Calculated properties

Crystal	Symmetry	System	Theory	Remark	Result
a Si dangling bond (backed by two O and one Si) near the interface of SiO2 on Si(111)	-	1.4 Å into the amorphous SiO2 from interface 1, total charge 0, reaction: Si• + HF → Si-F + H	HSE06 + transition-state theory with a kT/h prefactor	one path at one site in one model; the released atom ends up bonded, not free; not checked against measurements	log10 of the ZPE-corrected forward rate constant in s⁻¹ at 125 °C 11.0; log10 of the ZPE-corrected forward rate constant in s⁻¹ at 400 °C 12.0
Al8SbAs7	F-43m	interstitial H, an ordered alloy, in the growth that favours it most, with chemical potentials relative to the elements of -0.71 eV for H	r²SCAN with HSE06 band edges	a lower state may be missing; not checked against measurements	formation energy at the VBM for charge state +1 1.25 eV; formation energy at the VBM for charge state -1 2.61 eV; formation energy ΔEf with the Fermi level at the center of the bandgap 1.78 eV
ordered Hf0.5Zr0.5O2	Pc, #7	complex formed by Al incorporated on the Zr sublattice and Y incorporated on the Hf sublattice, polar orthorhombic phase, Hf and Zr in alternate (001) planes, charge -2, atom: O with 1 Al at 1.86 Å, 1 Zr at 2.09 Å and 1 Y at 2.30 Å, 1.9 Å from the defect	HSE06 ΔSCF on r²SCAN geometries	such values missed their lab check	ΔEB(O 1s) relative to the same site in the perfect lattice -0.77 eV; O 1s XPS chemical shift vs. the mean of all oxygen sites in the defect-free crystal -1.00 eV
amorphous In-Ga-Zn oxide (In:Ga:Zn = 3:1:2)	-	O atom (neighbours Zn at 1.92 Å (which has 4 O), Ga at 1.92 Å (5 O), In at 2.05 Å (6 O)), defect-free, quenched sample 5, 1 eV broadening, energy scale calibrated to ZnO's measured peak	r²SCAN with a full core hole	not checked against measurements; a learned potential made the glass	oxygen K-edge photoabsorption cross section at peak 1 of 3 0.94 Mb; O K-edge XANES peak height (absolute cross section, 2nd of 3 peaks) 0.74 Mb; peak absorption cross section σ_peak at the oxygen K edge (3rd peak out of 3) 0.73 Mb
bare rutile TiO2(110)	-	ordered monolayer of the carboxylic acid C19H38O2 (R-COOH → RCOO* + H*, R = octadecyl, H* on a surface anion), 3.49 molecules per nm², 2 per cell	rev-vdW-DF2	this kind of calculation missed its lab check; sensitive to the slab's thickness; such changes were mostly too negative	work function shift relative to the uncoated surface, from the vacuum potential step in the absence of band bending -1.31 eV
amorphous phase of HfAl2O5	-	reaction Al-O + H2 → Al-H + H-O of one molecule with one Al-O bond, local environment of one typical 1.79 Å bond: 4 O around the attacked Al, 1 Al and 2 Hf around the leaving O, whose remaining bonds make 120° and 128° with that bond	PBE0-D3(BJ) on r²SCAN+rVV10 geometries	a learned potential made the glass; the attacked bond doesn't fully break	calculated Eg(Γ) at the transition state 5.80 eV; calculated Γ-point electronic gap of the cell in the reaction's final state 5.94 eV
OH⁻ attack on Si(SiH3)2(OH)-H (a cluster representing silicon) with Si–H cleavage in water	-	associative attack at 1 molar etchant, with 3 more water molecules included explicitly	r²SCAN-D4/SMD//B3LYP-D4	this method missed its lab check; no saddle was found, so a constrained structure stands in for it	relative Gibbs energy of TS1 (Si-O formation, 25 °C, separated reactants taken as zero) 28.1 kJ mol⁻¹; G(TS2) − G(separated reactants) for the Si–H bond-breaking step at 25 °C 32.3 kJ mol⁻¹
c-Si (Fd-3m) at a substitutional O doping level of 7.7×10²⁰ cm⁻³ (atomic fraction 1.56%)	-	periodic dopants (q = 0, site sym. mm2), undoped r2SCAN cell, w/o SOC	HSE06 on r²SCAN geometries	not checked against measurements; other states lie between the host-like edges	calculated Δ(EC − EV) on doping for the host-like band edges 0.105 eV; calculated E_LUMO − E_HOMO of the doped cell over the sampled k-points 0.671 eV
a Si vacancy near the interface of nitrided SiO2 on the polar faces of 4H-SiC	-	3.8 Å into the 4H-SiC from interface 2, the C face, (000-1), of 4H-SiC against nitrided SiO2, at a site bonded to 4 C	TASK	one site in one model; one charge is only metastable; the same calculation in HSE06 missed its lab check	thermodynamic transition level ε(-3/-4) relative to the 4H-SiC valence band maximum 3.08 eV
In-Ga-O in the amorphous phase (In:Ga at. ratio 1:5)	-	O atom (bonded to 3 Ga at 1.93 to 1.99 Å), quenched structure 8, no defects	r²SCAN with semicore states	such values missed their lab check; a learned potential made the glass	¹⁷O quadrupole coupling constant (C_Q) 4.22 MHz
amorphous Ga2O3	-	O atom (bonded to 3 Ga; 2.55 Å from the defect) at an O vacancy (charge +2; the missing O was bonded to 3 Ga; nearest metals Ga at 2.4 Å, Ga at 2.5 Å, Ga at 2.7 Å, Ga at 3.1 Å and Ga at 3.7 Å)	LAK on r²SCAN geometries	such values missed their lab check; a learned potential made the glass; includes a lasting rearrangement of the glass	¹⁷O quadrupole coupling constant (C_Q) 6.32 MHz
Ga-Zn-O in the amorphous phase (Ga:Zn at. ratio 1:5)	-	Zn atom (bonded to 4 O; 3.19 Å from the defect) at an O vacancy (charge +2; the missing O was bonded to 1 Ga and 3 Zn; nearest metals Zn at 1.8 Å, Zn at 2.1 Å, Zn at 2.3 Å, Ga at 2.5 Å and Zn at 3.2 Å)	r²SCAN	not checked against measurements; a learned potential made the glass; without the cell's charged background, about 0.2 eV higher per unit of positive charge; with the core hole its sign may differ	Zn 1s binding energy shift in the initial-state approximation, relative to the Zn mean in the pristine film 0.55 eV; Zn 1s binding energy shift in the initial-state approximation, relative to the same atom without the defect 0.13 eV
a shorted capacitor of wurtzite Al0.67Sc0.33N (0001) between Mo(110) electrodes	-	8 cation planes thick, ordered alloy with zigzag chains of the rarer cation, bcc Mo strained to fit the film, abrupt single-domain model, with Al in place of the metal of the electrode's first plane at its top interface, polarized toward the top interface, planes counted from the interface that the polarization points away from	r²SCAN+rVV10	not checked against measurements; an electrode reconstructed	out-of-plane component of the cation–anion relative polar displacement for cation layer 1 0.54 Å; out-of-plane component of the cation–anion relative polar displacement for cation layer 2 0.51 Å; out-of-plane component of the cation–anion relative polar displacement for cation layer 3 0.52 Å; out-of-plane component of the cation–anion relative polar displacement for cation layer 4 0.52 Å; out-of-plane component of the cation–anion relative polar displacement for cation layer 5 0.52 Å; out-of-plane component of the cation–anion relative polar displacement for cation layer 6 0.51 Å
Ir interstitial in a-Ga2O3	-	q = +2, EF = Eg/2 above the VBM, average of the lowest-energy sites of all cells	r²SCAN	not checked against measurements; a learned potential made the glass; charge or spin leaves the guest in some cells; the glass settled further in some cells	E_sol (ref. bulk Ir) 1.49 eV; solution energy relative to an isolated Ir atom -5.62 eV
amorphous SiOCN with 11% H (modelled as Si40O40N18C10H14)	-	reaction Si-C + H2S → Si-SH + H-C of one molecule with one Si-C bond, at one 1.98 Å bond picked for a low transition state and for a low product, with the attacked Si bonded to 2 O, 1 N and 1 C, and the leaving C to 2 H and 2 Si at angles of 97°, 109° and 140° to the bond	r²SCAN+rVV10	not checked against measurements; the glass is a bond-switching model; includes a lasting rearrangement of the glass	pre-reactive complex energy relative to the separated reactants (free molecule and empty glass) 0.15 eV
elementary step HCOOH* → HCOO* + H* on the Ru(0001) surface precovered by 3.1 Me-amd nm⁻²	-	1.59 nm² cell, Me-amd: N,N'-dimethylacetamidinate	optB88-vdW//rev-vdW-DF2	the same calculation in rev-vdW-DF2 missed its lab check on clean surfaces' barriers; it binds differently on the clean surface; the clean surface's cell may differ in width	ΔETS relative to the clean surface (gas-phase reference for both) 0.11 eV
O diffusion along the Σ3(112)[1-10] symmetric tilt GB in bcc Nb	-	-	GGA-PBEsol	the same calculation in r2SCAN missed its lab check	migration activation energy Em of the O interstitial along [1-10] 1.53 eV; migration activation energy Em of the O interstitial along [11-1] 1.53 eV
a-InGaZnO (In:Ga:Zn = 2:2:1)	-	O atom (neighbours Ga at 1.89 Å (which has 5 O), In at 2.06 Å (6 O), In at 2.25 Å (5 O)), melt-quench model no. 6, without defects, 1 eV smearing, energy calibration from the experimental ZnO peak position	r²SCAN with a full core hole	such values missed their lab check; a learned potential made the glass	onset energy of the oxygen K-edge NEXAFS spectrum at the 0.25 Mb level 531.40 eV; O K-edge XAS centroid (528–548 eV) 538.42 eV; energy of the 1st of 3 peaks in the oxygen K-edge X-ray absorption spectrum 533.0 eV; O K-edge absorption peak energy (2nd of 3 peaks) 536.0 eV; position of the 3rd of 3 oxygen K-edge X-ray absorption peaks 539.5 eV
O at an interstitial site near the interface between the MoS2 monolayer and its amorphous Al2O3 overlayer	-	0.4 Å into the monolayer MoS2 from interface 1, bonded to 1 S at charge 0, bonded to 2 Al + 1 H at charge -2	HSE06+D3(BJ)	one site in one model; the defect moves or rebonds away from this site	net magnetic moment (spin only) in charge state 0 0.00 Bohr magnetons; shortest bond length of the O atom, to S, charge state 0 1.466 Å; IAO atomic charge of O for the defect in charge state 0 -0.82 e
the reaction SiH3N(CH3)2* → SiH2N(CH3)2* + H* on Si-terminated Mo3Si(110) precovered with 3.7 N(CH3)2 per nm²	-	1.35 nm² cell	harmonic transition-state theory on r²SCAN+rVV10//rev-vdW-DF2	the same calculation in rev-vdW-DF2 missed its lab check on clean surfaces' barriers; the layer rearranges into a higher form than its reference, and a lower one may exist; the search may have missed a lower arrangement of the layer; any barrier to entering the layer is left out; may be too fast, as any rise to the separated fragments isn't counted	common logarithm of the reaction probability per surface collision from the gas phase at 300 °C, layer blocking not included 0.0
diamond (C)	-	complex formed by Be at a substitutional site and the H interstitial, charge 0, spin 1/2, about Cs symmetry, nucleus: Be with 1 H at 1.25 Å and 4 C at 1.58 to 1.87 Å, part of the defect, 1.8 Å from the atom with the most spin	DD-PBE0 on HSE06 geometries	probably depends on the cell's size	isotropic ⁹Be HFCC a_iso -0.37 MHz; axial hyperfine constant (A∥ − a_iso)/2 of the ⁹Be nucleus -2.64 MHz; ⁹Be nuclear quadrupolar coupling constant CQ -2.47 MHz; spin density integrated over the atom's Voronoi cell 0.072 electrons
reaction CoCp(CO)2* → Co(CO)2* + (Cp)* on Si-terminated CoSi2(111) precovered with 2.0 (Cp) per nm²	-	1.49 nm² of surface per periodic cell	rev-vdW-DF2	this method missed its lab check on clean surfaces' barriers; the layer rearranges into a higher form than its reference, and a lower one may exist; the search may have missed a lower arrangement of the layer; any barrier to entering the layer is left out; DFT didn't follow the whole path	ETS relative to the gas-phase reactant 0.09 eV
amorphous phase of LaAlO3	-	one Kr atom, at one cell's bottleneck, in a ring of 5 Al and 5 O atoms, centred 1.62 Å from the nearest atom of the undisturbed glass, closest contact Kr to O 2.56 Å, at the transition state	r²SCAN+rVV10	a learned potential made the glass; bonds of the glass change; a lower path may be missing	harmonic vibrational frequency of the guest's highest mode with the glass atoms frozen 220 cm^-1; 2nd largest harmonic wavenumber of the guest species with the host immobilized 210 cm^-1
amorphous phase of GeS2	-	one Cl2 molecule	r²SCAN on r²SCAN+rVV10 geometries	not checked against measurements; a learned potential made the glass; for the intact gas, which may also react with the glass; in some cells the gas reacts beyond the saddle, or the barrier is only a lower bound for its path, or one of the path's saddles is unconfirmed, so the barrier may be too low	median Ea for permeation (highest transition state on the easiest route through the glass vs. the free gas, n = 5 cells) 1.04 eV; median diffusion barrier over 5 cells (highest point on the lowest-barrier path through the glass, relative to the lowest-energy site) 1.29 eV
Ca-doped, O-deficient Pca2_1 HfO2 with Ca on 3.12% of cation sites and O vacancies on 1.56% (charge-compensating) plus 3.12% (uncompensated) of the O sites	-	unstressed, disorder represented by a single Hf31CaO61 quasirandom cell	r²SCAN+rVV10	-	crystal volume per cation-sublattice site 33.13 Å3; mean polar displacement of the anions from their fluorite sites 0.281 Å
α-cristobalite SiO2(101) with a single-silanol density of 4.9 nm⁻²	-	band of the bend of OH bonded to Si (mixed with the Si-O stretch of OH bonded to Si; motion of the slab's own bonds; the lower in wavenumber of 2 such; 2 modes per cell) at the reacting site after the step O-SiMe3* + AlCl3 → O-AlCl2* + SiMe3Cl (earlier: SiMe3(NMe2) binds at O-H and loses NMe2 as HNMe2), cell covering 1.6 square nanometres	r²SCAN+rVV10	such values missed their lab check in r2SCAN+rVV10; the product may have lower forms	harmonic band position averaged over modes with intensities as weights 877 cm^-1
layered hexagonal Al0.67Sc0.33N alloyed with Zn and Si (8.33% and 8.33% of the cation sublattice, respectively), flat layers imposed	-	unstressed, disorder represented by a single Al24Sc16Si4Zn4N48 quasirandom cell	DFT-LDA	the same calculation in HSE06 missed its lab check	calculated band gap Eg (counting any defect levels) 1.18 eV
gaseous IrCp(NCMe)	-	name: (acetonitrile)(cyclopentadienyl)iridium	binary-encounter-Bethe (BEB) theory on Hartree-Fock orbitals with an ωB97M-V threshold	not checked against measurements	Maxwellian-averaged ionization rate coefficient at an electron temperature of 2 eV 8.9e-16 m³/s; Maxwellian-averaged ionization rate coefficient at an electron temperature of 3 eV 5.8e-15 m³/s; Maxwellian-averaged ionization rate coefficient at an electron temperature of 5 eV 3.3e-14 m³/s; Maxwellian-averaged ionization rate coefficient at an electron temperature of 10 eV 1.6e-13 m³/s
monoclinic HfO2	P21/c	Cr on Hf's site, charge -1, 3 unpaired electrons, no free-carrier scattering, averaged over directions	HSE06 (partly with r²SCAN force constants) + T-matrix and Boltzmann transport	the same calculation in r2SCAN missed its lab check on dopants that give free carriers; the defect's scattering is probably a little low; leaves out scattering by the defect's spin or reorientation; the host's anharmonic force constants fit less well than usual	defect concentration at which κ_latt(300 K) is 10% below its defect-free value 1.1e+20 per cm³
transition state for the gas-phase ligand-exchange reaction SiHCl2CH3 + Al(CH3)3 → SiHCl(CH3)2 + Al(CH3)2Cl	-	on the singlet potential energy surface	ωB97X-D3(BJ)	-	length of the breaking Si–Cl bond 2.32 Å; Si–Cl Mayer BO (bond being broken) 0.65; length of the breaking Al–C bond 2.11 Å; Al–C Mayer BO (bond being broken) 0.54; forming Si–C bond length 2.19 Å; Mayer bond order of the incipient Si···C bond 0.63
YAl3N4	Cm, #8	Ag incorporated on the Y sublattice, ordered phase of the alloy	HSE	-	zero-phonon transition energy for hole capture by the q = -2 defect 2.11 eV; reorganization energy for hole capture by the q = -2 defect 0.56 eV; mean phonon energy ħω for hole capture at q = -2 73 meV; S (Huang–Rhys, lower bound) for h⁺ capture at q = -2 7.6; classical barrier ΔEb for non-radiative hole capture in the -2 charge state 1.08 eV; free-to-bound emission peak (radiative hole capture, initial q = -2) 1.55 eV
H-capped Si0.5Ge0.5(100)-(2×1) (one H per dimer atom) after uptake of 3.3 HCl per nm²	-	simulation cell with a 1.23 nm² cross-section parallel to the surface	r²SCAN+rVV10	a rebuilt layer, which a real surface needn't reach; from a provisional projection; one random arrangement of the alloy	mean Cl-Si ICOHP for added Cl bonded to 1 Si -7.23 eV